Simulation summary

HSE06 gives the Ag_Au defect (10-fold site) in MgAu5As in P4/mmm (1/20 substitution) (remark: doubtful: it includes the strain energy of another functional's geometry) an energy of substitution of 0.01 eV.
PBEsol gives the Al_Sn defect in Ti2ZnSn in P4/mmm (1/8 substitution) an energy of substitution of 0.05 eV.
SevenNet-0+D3(BJ) (machine-learned potential) predicts that Gd substituting for Bi in Bi2Si3O9 in P63/m (1 in 4) has an energy of substitution of -5.62 eV.
rev-vdW-DF2 predicts that the W_In defect in beta-indium monoselenide in P63/mmc (1/16 substitution) has an energy of substitution of 3.61 eV.
r2SCAN+SOC predicts that the Sc_Ta defect in tantalum phosphide (TaP) in I41md (1/18 substitution) (remark: doubtful) has an energy of substitution of 0.04 eV.
LDA predicts that the Pb_Al defect in Nb2AlC MAX phase (1/8 substitution) (remark: doubtful: it includes the strain energy of another functional's geometry) has an energy of substitution of 1.04 eV.
r2SCAN+D3(BJ) predicts that the Sc_Mo defect (site 1 of 2) in TiMo2VS8 in P3m1 (1/6 substitution) has an energy of substitution of -0.17 eV.
PBEsol gives the In_Zn defect in ScHfRhZn in P4mm (1/8 substitution) an energy of substitution of 0.09 eV.
SevenNet-l3i5 (machine-learned potential) gives the Si_Sb defect in Rh4Zn3Sb in I4/mmm (1/4 substitution) an energy of substitution of -1.39 eV.
PET-OMAD-S (machine-learned potential) predicts that Hg substituting for Ga (4-fold site) in La2Pd4Ga3Si in C222 (1 in 9) has an energy of substitution of 0.58 eV.
PET-OMat-S (machine-learned potential) predicts that the Hf_Lu defect in M'-type lutetium tantalate (1/4 substitution) (remark: doubtful: it relaxed to a cell whose proportions differ from the given one's by over 8%) has an energy of substitution of 1.39 eV.
MS-PBEl gives As substituting for S in K2CuVS4 in Fddd (1 in 16) (remark: doubtful: it includes the strain energy of another functional's geometry) an energy of substitution of 2.12 eV.
LDA gives the As_Ti defect in α-TiAu (1/16 substitution) (remark: doubtful: it includes the strain energy of another functional's geometry) an energy of substitution of 0.91 eV.
rVV10 predicts that the As_Se defect in ZrPtS2Se2 in P-3m1 (1/8 substitution) has an energy of substitution of 0.77 eV.
PBEsol gives the Nb_Au defect in β-Ti3Au in Pm-3n (1/8 substitution) an energy of substitution of 2.20 eV.
PBEsol predicts that the Cd_Ca defect in calcium fluoride (CaF2) in Fm-3m (1/16 substitution) has an energy of substitution of 5.38 eV.
LDA gives Zr substituting for Ta (site 3 of 3) in Ta3NbMo4 in P4/mmm (1 in 12) (remark: doubtful: it includes the strain energy of another functional's geometry) an energy of substitution of 0.51 eV.
SevenNet-l3i5 (machine-learned potential) predicts that the Se_S defect (site 2 of 3) in Pb2STe in P1 (1/6 substitution) has an energy of substitution of -0.10 eV.
PBEsol gives Zn substituting for Hg in HgGeF6 in R-3 (1 in 4) an energy of substitution of -2.43 eV.
PBEsol predicts that the Ta_Hf defect in Hf2Pd9Sn in P4/mmm (1/4 substitution) has an energy of substitution of 1.73 eV.
PBEsol predicts that the Pd_Cu defect (site 4 of 4) in Ag3Cu2 in P4mm (1/16 substitution) has an energy of substitution of -0.47 eV.
LDA predicts that the Co_Zn defect (5-fold site) in Sr2Au4AgZn3 in C222 (1/9 substitution) (remark: doubtful: it includes the strain energy of another functional's geometry) has an energy of substitution of 1.74 eV.
r2SCAN gives Pb substituting for Ru in RuSn2 in I4/mcm (1 in 8) an energy of substitution of 1.70 eV.
SevenNet-0 (machine-learned potential) gives the Zn_Cd defect in hexagonal cadmium telluride (1/18 substitution) an energy of substitution of 0.03 eV.